NbMoAs₄ (P2/m)
functional: GGA-PBEsol
density of states within about 0.4 eV of the Fermi level: 0.360 states/eV per atom

Ba₂HfTaO₆ (P4/mmm), under biaxial strain of -1% in the (110) plane
functional: BLYP
density of states within about 0.2 eV of the Fermi level: 0.233 states/eV per atom